Computed values

With r²SCAN, we obtain for cubic Fr2TlScF6 (#225) an elastic tensor component C11 of 69.1 GPa, an elastic tensor component C12 of 22.5 GPa and an elastic tensor component C44 of 11.0 GPa.
Calculations on Hf6Ni16Ge7 (Fm-3m) with r²SCAN yield an elastic tensor component C11 of 328 GPa, an elastic tensor component C12 of 134 GPa and an elastic tensor component C44 of 95.5 GPa.
With r²SCAN, we obtain for orthorhombic LiEuGe2 (#62) an elastic tensor component C11 of 65.4 GPa, an elastic tensor component C12 of 24.3 GPa, an elastic tensor component C13 of 25.7 GPa, an elastic tensor component C22 of 135 GPa, an elastic tensor component C23 of 23.9 GPa and an elastic tensor component C33 of 90.4 GPa.
Calculations on Ni3B (P21/m) with r²SCAN yield an elastic tensor component C44 of 148 GPa, an elastic tensor component C55 of 74.3 GPa, an elastic tensor component C66 of 62.5 GPa, an elastic tensor component C15 of 1.4 GPa, an elastic tensor component C25 of 4.9 GPa and an elastic tensor component C35 of -14.4 GPa.
Calculations on hexagonal Zr3PdPt2In3 (#189) with r²SCAN yield an elastic tensor component C11 of 236 GPa, an elastic tensor component C12 of 107 GPa, an elastic tensor component C13 of 118 GPa, an elastic tensor component C33 of 175 GPa and an elastic tensor component C44 of 82.3 GPa.
Calculations on tetragonal Ni6AlSb (#123) with r²SCAN yield an elastic tensor component C11 of 285 GPa, an elastic tensor component C12 of 157 GPa, an elastic tensor component C13 of 151 GPa, an elastic tensor component C33 of 275 GPa, an elastic tensor component C44 of 119 GPa and an elastic tensor component C66 of 117 GPa.
Calculations on tetragonal ErMn4Al8 (#139) with r²SCAN yield an elastic tensor component C11 of 242 GPa, an elastic tensor component C12 of 29.4 GPa, an elastic tensor component C13 of 33.4 GPa, an elastic tensor component C33 of 203 GPa, an elastic tensor component C44 of 77.2 GPa and an elastic tensor component C66 of 74.6 GPa.
With r²SCAN, we obtain for orthorhombic ZnSiO3 (zinc metasilicate) (#72) (remark: elastically unstable) an elastic tensor component C44 of 23.5 GPa, an elastic tensor component C55 of -11.5 GPa and an elastic tensor component C66 of 54.1 GPa.
With r²SCAN+U+rVV10, we obtain for orthorhombic FeCrO2F2 (#25) an elastic tensor component C11 of 296 GPa, an elastic tensor component C12 of 74.6 GPa, an elastic tensor component C13 of 36.5 GPa, an elastic tensor component C22 of 319 GPa, an elastic tensor component C23 of 18.7 GPa and an elastic tensor component C33 of 64.2 GPa.
Calculations on monoclinic Sr2Ga2Sn3 (#12) with r²SCAN yield an elastic tensor component C46 of -7.4 GPa.
With r²SCAN, we obtain for monoclinic YCuF5 (#15) an elastic tensor component C44 of 27.4 GPa, an elastic tensor component C55 of 57.2 GPa, an elastic tensor component C66 of 17.0 GPa, an elastic tensor component C15 of 58.8 GPa, an elastic tensor component C25 of -25.1 GPa and an elastic tensor component C35 of -19.6 GPa.
Calculations on tetragonal Zr2Ni2In (#127) with r²SCAN yield an elastic tensor component C11 of 215 GPa, an elastic tensor component C12 of 105 GPa, an elastic tensor component C13 of 101 GPa, an elastic tensor component C33 of 208 GPa, an elastic tensor component C44 of 68.3 GPa and an elastic tensor component C66 of 74.4 GPa.
With r²SCAN, we obtain for triclinic PdSi3As2 (#1) an elastic tensor component C44 of 64.9 GPa, an elastic tensor component C55 of 93.6 GPa, an elastic tensor component C66 of 81.3 GPa, an elastic tensor component C14 of 8.7 GPa, an elastic tensor component C15 of 3.8 GPa and an elastic tensor component C16 of -10.1 GPa.
Calculations on orthorhombic LaYZr2O7 (#74) with r²SCAN yield an elastic tensor component C11 of 308 GPa, an elastic tensor component C12 of 113 GPa, an elastic tensor component C13 of 111 GPa, an elastic tensor component C22 of 283 GPa, an elastic tensor component C23 of 109 GPa and an elastic tensor component C33 of 299 GPa.
With r²SCAN, we obtain for triclinic K2Mo2O7 (dipotassium dimolybdate) (#2) an elastic tensor component C44 of 17.2 GPa, an elastic tensor component C55 of 14.3 GPa, an elastic tensor component C66 of 18.6 GPa, an elastic tensor component C14 of -5.8 GPa, an elastic tensor component C15 of 2.8 GPa and an elastic tensor component C16 of -2.2 GPa.
With r²SCAN+rVV10, we obtain for triclinic C5H16Cl2MgO9P2 (#2) an elastic tensor component C44 of 6.2 GPa, an elastic tensor component C55 of 8.1 GPa, an elastic tensor component C66 of 12.9 GPa, an elastic tensor component C14 of -2.5 GPa, an elastic tensor component C15 of -1.6 GPa and an elastic tensor component C16 of 1.8 GPa.